Computed values

Q: What does DD-PBE0 on HSE06 geometries give for O$_{\mathrm{i}}$ in beta-Si$_3$N$_4$ (space group P6$_3$/m, no. 176) (charge +1, spin 1/2, about C1 symmetry, nucleus: Si with 1 O at 1.66 Å and 3 N at 1.68 to 1.70 Å, 2.73 Å from the atom with the most spin)?
A: The net spin on the atom (in its Voronoi cell) is 0.014 electrons.